Computed values

PBEsol ΔSCF on r2SCAN+rVV10 geometries gives a surface In atom (bonded to 5 O; 1.5 Å below the adsorbate-free surface's top heavy atom) beside the adsorbed product of the step O-H* + Hf(NEtMe)4 → O-Hf(NEtMe)3* + HNEtMe on bixbyite-phase In2O3(111) after hydroxylation, with 3.4 OH/nm² in bridging positions (coverage 0.56 × 10¹⁴ cm⁻²) (remark: its lab check passed, but had no case like this; the product may have lower forms; less sure, as electrons probably drifted into a level that the hole pulls down) a core-level In 3d5/2 binding-energy shift (relative to the substrate's own line) of 0.36 eV.
r2SCAN ΔSCF on r2SCAN+rVV10 geometries gives a surface In atom (bonded to 3 P, and to N of the adsorbate; 0.1 Å below the adsorbate-free surface's top heavy atom; one of 2 alike) beside the adsorbed product of the step Hf(NMe2)4 → Hf(NMe2)3* + NMe2* on clean InP(110) surface (coverage 0.68 × 10¹⁴ cm⁻²) (remark: its lab check passed, but had no case like this; the product may have lower forms) a core-level In 3d5/2 binding-energy shift (relative to the substrate's own line) of -0.28 eV, an initial-state part of the In 3d5/2 shift (relative to the substrate's own line) of -0.53 eV and a final-state (screening) part of the In 3d5/2 shift (relative to the substrate's own line) of 0.25 eV.
HSE06 ΔSCF on r2SCAN+rVV10 geometries gives a surface In atom (bonded to 5 O, and to Cl of the adsorbate; 1.2 Å below the adsorbate-free surface's top heavy atom) beside intact adsorbed TaCl5 on amorphous InGaZnO4 with a surface OH density of 6.9 nm⁻² (coverage 0.86 × 10¹⁴ cm⁻²) (remark: its lab check passed, but had no case like this; one small patch, and a learned potential made the glass; the surface is metastable, as it has a lower form; at best metastable, as a reacted form is lower; a bond of the surface opens) a core-level In 3d5/2 binding-energy shift (relative to the substrate's own line) of 0.47 eV.
PBEsol ΔSCF on r2SCAN+rVV10 geometries predicts that an In atom (bonded to 2 Si of the surface) of reacted InCl3 (split into In (on Si) and 3 × Cl (on Si)) on clean (100) surface of silicon with p(2×2) ordering of buckled dimers (coverage 0.85 × 10¹⁴ cm⁻²) (remark: not checked against measurements; other products may be lower; less sure, as electrons probably drifted into a level that the hole pulls down) has a core-level In 3d5/2 binding-energy shift (relative to In bonded to 3 Cl in gaseous InCl3) of -3.49 eV.
r2SCAN ΔSCF on r2SCAN+rVV10 geometries predicts that an In atom (bonded to 3 C, and to O of the surface) of intact adsorbed InMe3 on silanol-terminated SiO2 (α-cristobalite, (101) face) with 4.9 single ≡Si–OH sites per nm² (coverage 0.61 × 10¹⁴ cm⁻²) (remark: not checked against measurements) has a core-level In 3d5/2 binding-energy shift (relative to In bonded to 3 C in gaseous InMe3) of -1.01 eV, an initial-state part of the In 3d5/2 shift (relative to In bonded to 3 C in gaseous InMe3) of -0.26 eV and a final-state (screening) part of the In 3d5/2 shift (relative to In bonded to 3 C in gaseous InMe3) of -0.75 eV.